DFT results

We ran GGA-PBE on FeGa3 (space group P42/mnm) and found that its CBM effective mass is 1.11 m_0.
When Cd2MgSeTe2 (space group Cm) is calculated with GGA-PBE, the CBM effective mass is 0.08 m_0.
We ran GGA-PBEsol on Bi2WO6 (space group Aea2) (remark: doubtful) and found that its CBM effective mass is 1.56 m_0.
When KLiTe (space group P4/nmm) (+3% biaxial strain in the (001) plane) is calculated with r2SCAN+D3(BJ), the CBM effective mass is 0.27 m_0.
We ran GGA-PBEsol on CsF4KMn (space group I4mm) and found that its CBM effective mass is 0.48 m_0.
When AlB3N4 (space group Imm2) (at 1.5 GPa) is calculated with PBE+D3(BJ), the CBM effective mass is 0.57 m_0.
We ran RPBE on Ga3In3O12Sc2 (space group R3) (on the lattice of Sc2Al3In3O12) and found that its CBM effective mass is 0.31 m_0.
When Al2TaNbS8 (space group C2) (+3% biaxial strain in the (001) plane, other dimensions held) is calculated with RPBE, the CBM effective mass is 0.72 m_0.
We ran r²SCAN on HfO6SnSr2 (space group Fm-3m) (on the lattice of Sr2HfGeO6) and found that its CBM effective mass is 0.56 m_0.
We ran GLLB-SC on ordered Ge0.5Si0.5O2 (space group Cmmm) (-1.6% uniaxial strain along [100]) and found that its CBM effective mass is 0.39 m_0.
We ran GGA-PBEsol on ordered Sn0.75Si0.25O2 (space group P2/m) (at 10 GPa) and found that its CBM effective mass is 0.25 m_0.
We ran r²SCAN on ordered Hf0.25Zr0.75O2 (space group I-42m) (+1.5% biaxial strain in the (110) plane) and found that its CBM effective mass is 0.89 m_0.
We ran GLLB-SC on ordered TlCl0.5I0.5 (space group Amm2) (-1.5% uniaxial strain along [100]) and found that its CBM effective mass is 0.38 m_0.
When ordered Ge1.5Si1.5N4 (space group C2) (-3% uniaxial strain along [001], other dimensions held) is calculated with GGA-PBEsol, the CBM effective mass is 0.46 m_0.
We ran PBE+D3(BJ) on ordered Hf0.75Zr0.25S2 (space group C2/m) (+3% biaxial strain in the (100) plane, other dimensions held) (remark: doubtful) and found that its CBM effective mass is 0.67 m_0.
We ran GLLB-SC on GeO2Pb (space group Pnma) (on the lattice of CdGeO2) and found that its CBM effective mass is 0.40 m_0.
We ran GGA-PBE on cubic Cs3Sb (space group Fm-3m) (-1.2% uniaxial strain along [110]) and found that its CBM effective mass is 0.19 m_0.
We ran SCAN on Ba2O6SnTi (space group P4/mmm) (+2% biaxial strain in the (110) plane, other dimensions held) and found that its CBM effective mass is 0.38 m_0.
We ran WC on ordered AlP0.75As0.25 (space group I-42m) (+1% biaxial strain in the (001) plane) (remark: doubtful) and found that its CBM effective mass is 0.30 m_0.
When La3Si2N3O4 (space group Immm) (+0.75% biaxial strain in the (001) plane) is calculated with revTPSS, the CBM effective mass is 0.47 m_0.
When Al2LaO6Y (space group Imm2) (+3.6% shear strain between [001] and [100]) is calculated with GGA-PBEsol, the CBM effective mass is 0.83 m_0.
We ran LDA on beta-NaFeO2-type MgN2Si and found that its CBM effective mass is 0.38 m_0.
We ran mBJ on GeO6SiZr (space group P2) (at 10 GPa) (remark: doubtful) and found that its CBM effective mass is 4.52 m_0.
When y-O7Si2Y2 (+2% uniaxial strain along [100]) is calculated with r²SCAN, the CBM effective mass is 0.47 m_0.